First-principles data

Within rev-vdW-DF2, N absorbed interstitially just under the Al-terminated Al3Ta(110) surface (most stable subsurface site at depths of 2.15 to 5 Å, 1.4 N per nm²) is found to have a largest displacement of a host atom of 0.15 Å and a strain energy of the host lattice of 0.33 eV.